ordered K₄Sb₂.₅P₀.₅ [Cm] by r2SCAN+D3(BJ) (remark: doubtful: it includes the strain energy of another functional's geometry) → enthalpy of mixing ΔH_mix from the Cmcm end members K₄Sb₃ and K₄P₃ 16.86 meV/atom